First-principles data

A freestanding sheet of FeOCl-type TiNBr (1 ML) was studied in PET-OMat-S+D3(BJ) (machine-learned potential), where its energy of cleavage equals 0.29 J/m². Within PBE+D3(BJ), a freestanding sheet of SnSSe [C2/m] (2-layer) is found to have an energy of cleavage of 0.34 J/m². A freestanding sheet of ordered InSe₀.₇₅S₀.₂₅ [Cm] (2-layer) was studied in MACE-MPA-0+D3(BJ) (machine-learned potential), where its energy of cleavage equals 0.29 J/m². Within rVV10, a sheet of 1T-CrTe2 [P-3m1] (1 layer) is found to have an energy of cleavage of 0.57 J/m². Within optB88-vdW, a freestanding sheet of PdPtSTe [R3m] (1 ML) is found to have an energy of cleavage of 0.72 J/m². Within rev-vdW-DF2, a freestanding sheet of CuSnO₂ [P4mm] (3-layer) is found to have an energy of cleavage of 0.27 J/m². A freestanding sheet of SnBiSbSe₄ [R3m] (1 ML) was studied in rVV10, where its energy of cleavage equals 0.41 J/m². A sheet of 2H-WTe2 [P63/mmc] (1 layer) was studied in optB88-vdW, where its energy of cleavage equals 0.37 J/m². A freestanding sheet of InSbSeTe₂ [R3m] (1 ML) was studied in PET-MAD-S 1.6+D3(BJ) (machine-learned potential), where its energy of cleavage equals 0.38 J/m². Within PBE+D3(BJ), a freestanding sheet of WSeTe [P-3m1] (4-layer) is found to have an energy of cleavage of 0.69 J/m². Within PBE+D3(BJ), a freestanding sheet of TlGaTeS [R3m] (2-layer) is found to have an energy of cleavage of 0.33 J/m². A freestanding sheet of NbSnS₄ [P2/m] (1 ML) was studied in PBE+D3(BJ), where its energy of cleavage equals 0.42 J/m². A freestanding sheet of GeAsSe [Pnna] (3-layer) was studied in PET-OMAD-S+D3(BJ) (machine-learned potential), where its energy of cleavage equals 0.59 J/m². Within MACE-MPA-0+D3(BJ) (machine-learned potential), a freestanding sheet of 1T-HfS₂ (5-layer) is found to have an energy of cleavage of 0.37 J/m². Within PBE+D3(BJ), a sheet of ZrPtS2Se2 [Pm] (2 layers) is found to have an energy of cleavage of 0.53 J/m². Within PBEsol, a freestanding sheet of ScSbSTe₂ [R3m] (3-layer) (remark: doubtful: it includes the strain energy of another functional's geometry) is found to have an energy of cleavage of 0.56 J/m². Within LDA, a sheet of GeSSe [P3m1] (3 layers) is found to have an energy of cleavage of 0.20 J/m². Within PBE+D3(BJ), a freestanding sheet of ordered HfS₀.₅SeTe₀.₅ [Pm] (4-layer) is found to have an energy of cleavage of 0.43 J/m². A sheet of WMo2S6 [Cm] (1 layer) was studied in PBE+D3(BJ), where its energy of cleavage equals 0.54 J/m². A sheet of Mo2SSe3 [Pmn21] (2 layers) was studied in PBE+D3(BJ), where its energy of cleavage equals 0.57 J/m². Within r2SCAN+rVV10, a sheet of C [R-3m] (4 layers) is found to have an energy of cleavage of 0.38 J/m². Within PBE+D3(BJ), a freestanding sheet of SnPtS₂Se₂ [C2/m] (2-layer) is found to have an energy of cleavage of 0.37 J/m². A freestanding sheet of GeCrTe₃ [R-3] (1 ML) was studied in MACE-MPA-0+D3(BJ) (machine-learned potential), where its energy of cleavage equals 0.47 J/m². Within PET-OMat-S+D3(BJ) (machine-learned potential), a freestanding sheet of CdCl₂ [R-3m] (4-layer) is found to have an energy of cleavage of 0.20 J/m². A freestanding sheet of SnBiSbTe₄ [R3m] (1 ML) was studied in rev-vdW-DF2, where its energy of cleavage equals 0.33 J/m². Within PBE+D3(BJ), a freestanding sheet of ordered Mo₀.₂₅W₀.₇₅S₂ [R3m] (1 ML) is found to have an energy of cleavage of 0.55 J/m². A freestanding sheet of B₂O₃ [R-3c] (3-layer) was studied in r2SCAN+rVV10, where its energy of cleavage equals 0.35 J/m². Within SevenNet-l3i5+D3(BJ) (machine-learned potential), a freestanding sheet of LiOH [P4/nmm] (4-layer) is found to have an energy of cleavage of 0.45 J/m². A sheet of Re3Se4Cl [P-1] (1 layer) was studied in PBE+D3(BJ), where its energy of cleavage equals 0.44 J/m². Within rev-vdW-DF2, a freestanding sheet of orthorhombic GeSe (2-layer) (remark: doubtful) is found to have an energy of cleavage of 0.48 J/m². Within PBE+D3, a sheet of Cd2SbPS6 [Cm] (2 layers) is found to have an energy of cleavage of 0.31 J/m². A freestanding sheet of ZrTe₅ [Cmcm] (1 ML) was studied in r2SCAN+D3(BJ), where its energy of cleavage equals 0.28 J/m².